DFT-HSE06 run on Zn3S2Se in I-4m2, neutral oxygen interstitial (O_i), 30 atoms per supercell finished: computed largest gap near EF = 2.892 eV, computed electronic gap between occupied and empty levels = 2.892 eV
DFT-r2SCAN run on Ba3La6CoCu2 in P-31m (remark: doubtful: the cell and its end members may not have kept one structure) finished: BaLa2Co–BaLa2Cu mixing energy (P-3m1 endmembers as reference) = -27.05 meV per atom